Computed values

compound; symmetry; method; result
O6ScY3; Cmc21, No. 36; DFT-r2SCAN; "P_s 23.0 μC/cm²; barrier height for polarisation switching, upper bound 85.8 meV atom⁻¹; potential-well depth of the polar phase (upper limit) 85.8 meV atom⁻¹; upper bound on the ideal switching field 115 MV/cm; nonpolar reference energy per atom above the polar state 85.8 meV atom⁻¹"
Nb12O33W; C2, No. 5; DFT-r2SCAN; "P_s 19.8 μC/cm²; barrier height for polarisation switching, upper bound 79.3 meV atom⁻¹; potential-well depth of the polar phase (upper limit) 79.3 meV atom⁻¹; upper bound on the ideal switching field 79.3 MV/cm; nonpolar reference energy per atom above the polar state 79.3 meV atom⁻¹"
BeCdS2; Pmc21, No. 26; DFT-r2SCAN; "P_s 65.5 μC/cm²; barrier height for polarisation switching, upper bound 221 meV atom⁻¹; potential-well depth of the polar phase (upper limit) 221 meV atom⁻¹; upper bound on the ideal switching field 42.6 MV/cm; nonpolar reference energy per atom above the polar state 221 meV atom⁻¹"
MgSe2Zn; Pna21, No. 33; r2SCAN+rVV10; "P_s 54.4 μC/cm²; barrier height for polarisation switching, upper bound 121 meV atom⁻¹; potential-well depth of the polar phase (upper limit) 121 meV atom⁻¹; upper bound on the ideal switching field 29.7 MV/cm; nonpolar reference energy per atom above the polar state 121 meV atom⁻¹"
Mg3N4W; Pmn21, No. 31; DFT-r2SCAN; "P_s 114 μC/cm²; barrier height for polarisation switching, upper bound 75.3 meV atom⁻¹; potential-well depth of the polar phase (upper limit) 75.3 meV atom⁻¹; upper bound on the ideal switching field 24.5 MV/cm; nonpolar reference energy per atom above the polar state 75.3 meV atom⁻¹"
BaMo3O10; P21/c, No. 14; DFT-r2SCAN; P_s 0.0 μC/cm²
Bi3NbO9Zr; P21, No. 4; DFT-r2SCAN; "P_s 55.6 μC/cm²; barrier height for polarisation switching, upper bound 33.0 meV atom⁻¹; potential-well depth of the polar phase (upper limit) 33.0 meV atom⁻¹; upper bound on the ideal switching field 10.2 MV/cm; nonpolar reference energy per atom above the polar state 33.0 meV atom⁻¹"
Mg2SSe; P3m1, No. 156; DFT-r2SCAN; "P_s 52.2 μC/cm²; barrier height for polarisation switching, upper bound 53.1 meV atom⁻¹; potential-well depth of the polar phase (upper limit) 47.0 meV atom⁻¹; upper bound on the ideal switching field 22.0 MV/cm; nonpolar reference energy per atom above the polar state 47.0 meV atom⁻¹"
GaS5ScSr2; Cmc21, No. 36; DFT-r2SCAN; "P_s 33.7 μC/cm²; barrier height for polarisation switching, upper bound 176 meV atom⁻¹; potential-well depth of the polar phase (upper limit) 176 meV atom⁻¹; upper bound on the ideal switching field 87.5 MV/cm; nonpolar reference energy per atom above the polar state 176 meV atom⁻¹"
AlO4P; C2, No. 5; DFT-r2SCAN; "P_s 0.0 μC/cm²; barrier height for polarisation switching, upper bound 6.3 meV atom⁻¹; potential-well depth of the polar phase (upper limit) 6.3 meV atom⁻¹; nonpolar reference energy per atom above the polar state 6.3 meV atom⁻¹"
AsFMg2O4; Cc, No. 9; DFT-r2SCAN; "P_s 11.1 μC/cm²; barrier height for polarisation switching, upper bound 9.3 meV atom⁻¹; potential-well depth of the polar phase (upper limit) 9.3 meV atom⁻¹; upper bound on the ideal switching field 18.0 MV/cm; nonpolar reference energy per atom above the polar state 9.3 meV atom⁻¹"
SrZnF4; Cmc21; DFT-r2SCAN; "P_s 10.2 μC/cm²; barrier height for polarisation switching, upper bound 31.6 meV atom⁻¹; potential-well depth of the polar phase (upper limit) 31.6 meV atom⁻¹; upper bound on the ideal switching field 55.6 MV/cm; nonpolar reference energy per atom above the polar state 31.6 meV atom⁻¹"
Ba4O10Ti3; Fmm2, No. 42; DFT-r2SCAN; "P_s 30.8 μC/cm²; barrier height for polarisation switching, upper bound 3.9 meV atom⁻¹; potential-well depth of the polar phase (upper limit) 3.9 meV atom⁻¹; upper bound on the ideal switching field 2.2 MV/cm; nonpolar reference energy per atom above the polar state 3.9 meV atom⁻¹"
O6Sc2VZn; P1, No. 1; r2SCAN+U; "P_s 115 μC/cm²; barrier height for polarisation switching, upper bound 164 meV atom⁻¹"
InAlN2; Pna21; DFT-r2SCAN; "P_s 121 μC/cm²; barrier height for polarisation switching, upper bound 222 meV atom⁻¹; potential-well depth of the polar phase (upper limit) 222 meV atom⁻¹; upper bound on the ideal switching field 40.3 MV/cm; nonpolar reference energy per atom above the polar state 222 meV atom⁻¹"
CsAlSiO4; Pna21; DFT-r2SCAN; "P_s 1.2 μC/cm²; barrier height for polarisation switching, upper bound 0.3 meV atom⁻¹; potential-well depth of the polar phase (upper limit) 0.3 meV atom⁻¹; nonpolar reference energy per atom above the polar state 0.3 meV atom⁻¹"